Simulation summary

tetragonal InGaAl2N4 (100) in I-4, tetragonal, 6.8 Å film by r2SCAN -> E_surf 2.88 J/m^2
Fe6PtPd in P4/mmm, Ni substituting for Pt, 1 in 4 by PBE -> D(E) averaged from about 0.4 eV below to about 0.4 eV above EF 1.091 states/eV per atom, spin polarization around the Fermi energy -59.12 %, total spin magnetic moment of the cell 67.69 Bohr magnetons, largest local magnetic moment (spin contribution) 2.734 Bohr magnetons
orthorhombic FeNiB2 (010) in Amm2, orthorhombic, 8.7 Å film by PBE -> E_surf 2.86 J/m^2
hexagonal zirconium(III) bromide in P63/mcm, hexagonal, neutral vacant bromine site, 24-atom cell by LDA (remark: doubtful) -> D(E) averaged from about 0.4 eV below to about 0.4 eV above EF 0.422 states/eV per atom
monoclinic Mg6SeTe5 in Cm, monoclinic by MACE-MPA-0+D3(BJ) (machine-learned potential) -> average volume per atom 31.8 Å^3/atom
trigonal InGa2Al3N6 in P3m1, trigonal, neutral vacant aluminum site (site 2 of 3), 36-atom cell by LDA (remark: doubtful: the moment doesn't fit the electron count, so bands are partly filled on this k-mesh) -> total spin magnetic moment of the cell 2.75 Bohr magnetons, largest local magnetic moment (spin contribution) 0.595 Bohr magnetons
hexagonal SnSSe in P63mc, hexagonal, 2D form, 4 layers by LDA -> calculated smallest valence-to-conduction band gap at the same k-point 0.814 eV
Pt2SeSTe2, 2D form by r2SCAN (remark: doubtful) -> EA 5.07 eV
tetragonal RuNi (101) in P4/mmm, tetragonal, 8.5 Å film by PBE -> vacuum work function 5.13 eV
trigonal Zr3SnS8 in P-3m1, trigonal by r²SCAN+rVV10 -> average volume per atom 23.0 Å^3/atom
MgZnO2 in R3m, Li substituting for Mg, under +0.8% of biaxial strain in the (0001) plane ({111} on the underlying cubic axes), 25% Li by LAK -> calculated maximum gap around the Fermi energy 2.413 eV, calculated HOMO-LUMO gap 0.000 eV; vs expt.: Mg0.5Zn0.5O (alloy): band gap = 4.5 eV (film, metastable solid solution)
Ti2BC, (100) film, about 9 Å thick (on the ordered crystal's own axes), with Hf for the outermost Ti by r2SCAN -> D(E) averaged from about 0.2 eV below to about 0.2 eV above EF 0.361 states/eV per atom
rhombohedral Y3ScO6 in R3, rhombohedral, neutral vacant oxygen site (site 1 of 2), 30-atom cell, from the pure elements by LDA -> E_f 7.27 eV
CoNiAl2, (110) film, about 8 Å thick, with In for the outermost Al by BLYP -> vacuum work function 3.85 eV
gallium monophosphide (110), 7.7 Å film by PBE+D4 -> EA 4.04 eV; vs expt.: electron affinity = 3.45 eV (single crystal, (110) face, cleaved surface, approximate preliminary value, photoemission)
caesium hexachlorogermanate, slab model of the (111) surface, about 11 Å thick, with Li for the outermost Cs by HSE06 -> EA 5.38 eV